When Ga3Ir4ScLa2 (P-4m2) is calculated with r2SCAN, the shear modulus G is 33.0 GPa, the Young's modulus E is 91.3 GPa, the Poisson's ratio ν is 0.38, the D_calc is 11.1 g/cm3, the hydrostatic bulk modulus is 132 GPa and the universal anisotropy index A^U is 0.72.
When Cu5Sc (F-43m) is calculated with r2SCAN, the shear modulus G is 50.0 GPa, the Young's modulus E is 134 GPa, the Poisson's ratio ν is 0.34, the D_calc is 7.61 g/cm3, the hydrostatic bulk modulus is 136 GPa and the universal anisotropy index A^U is 0.02.
We ran r2SCAN+rVV10 on C12H8MnN2O4 (C2/c) and found that its shear modulus G is 7.8 GPa, its Young's modulus E is 21.1 GPa, its Poisson's ratio ν is 0.36, its D_calc is 1.91 g/cm3, its hydrostatic bulk modulus is 16.6 GPa and its universal anisotropy index A^U is 32.
We ran r2SCAN on Fe2KSe3 (Cmcm) and found that its shear modulus G is 9.8 GPa, its Young's modulus E is 25.1 GPa, its Poisson's ratio ν is 0.28, its D_calc is 4.12 g/cm3, its hydrostatic bulk modulus is 18.3 GPa and its universal anisotropy index A^U is 1.4.
We ran r2SCAN on Ta8CN7 (Fm-3m) and found that its shear modulus G is 135 GPa, its Young's modulus E is 357 GPa, its Poisson's ratio ν is 0.33, its D_calc is 15.1 g/cm3, its hydrostatic bulk modulus is 344 GPa and its universal anisotropy index A^U is 2.0.
We ran r2SCAN on ZnMgSi2P4 (I-4) and found that its shear modulus G is 46.7 GPa, its Young's modulus E is 119 GPa, its Poisson's ratio ν is 0.27, its D_calc is 2.81 g/cm3, its hydrostatic bulk modulus is 85.8 GPa and its universal anisotropy index A^U is 0.61.
We ran r2SCAN on Pd4TiZrHfAs4 (Pm) and found that its shear modulus G is 56.2 GPa, its Young's modulus E is 148 GPa, its Poisson's ratio ν is 0.32, its D_calc is 8.97 g/cm3, its hydrostatic bulk modulus is 135 GPa and its universal anisotropy index A^U is 0.22.
When Zn3Ni2Nb (P4/mmm) is calculated with r2SCAN, the shear modulus G is 54.1 GPa, the Young's modulus E is 146 GPa, the Poisson's ratio ν is 0.35, the D_calc is 8.66 g/cm3, the hydrostatic bulk modulus is 164 GPa and the universal anisotropy index A^U is 6.6.